Sr6YRh(BO3)6 (No. 148), N at the O position (NO), crystallographic site 18f, atomic coordinates (0.04, 0.16, 0.39) by r²SCAN with HSE06 band edges → ZPL (h⁺ capture at q = -1) 2.46 eV, structural relaxation energy after a defect of charge -1 captures a hole 0.99 eV, mean phonon energy ħω for hole capture at q = -1 79 meV, lower bound to the Huang-Rhys S factor for hole capture at a centre in charge state -1 12.4, classical energy barrier for hole capture by multiphonon emission at charge -1 0.55 eV, free-to-bound emission peak (radiative hole capture, initial q = -1) 1.47 eV
K3Sm(PO4)2 (No. 11), Sm vacancy (VSm) by r²SCAN with HSE06 band edges (remark: further charges may be stable; By its imaginary polar vibration the perfect crystal would distort at 0 K, and these numbers are for the undistorted form) → ZPL position for electron capture by a center of charge -2 4.26 eV, Franck–Condon shift for electron capture at charge -2 1.50 eV, mean phonon energy Eph for capture of an electron by the -2 charge state 76 meV, lower-bound estimate of the Huang–Rhys parameter S for electron trapping in charge state -2 19.8, classical NMP barrier (e⁻ capture, initial charge state -2) 1.26 eV, emission maximum assuming radiative electron capture by a center of charge -2 2.75 eV
sulvanite-type Cu3TaS4, Ta on the Cu site (TaCu) by r²SCAN with HSE06 band edges → ZPL position for electron capture by a center of charge +1 1.51 eV, Franck–Condon shift for electron capture at charge +1 0.04 eV, emission maximum assuming radiative electron capture by a center of charge +1 1.47 eV, emission FWHM at 300 K for electron capture in charge state +1 0.11 eV
zincblende GaAs (No. 216), Ta at the Ga position (TaGa) by DD-RSH-CAM → ZPL position for electron capture by a center of charge +1 0.91 eV, Franck–Condon shift for electron capture at charge +1 0.12 eV, mean phonon energy Eph for capture of an electron by the +1 charge state 27 meV, lower-bound estimate of the Huang–Rhys parameter S for electron trapping in charge state +1 4.4, classical NMP barrier (e⁻ capture, initial charge state +1) 1.35 eV, emission maximum assuming radiative electron capture by a center of charge +1 0.80 eV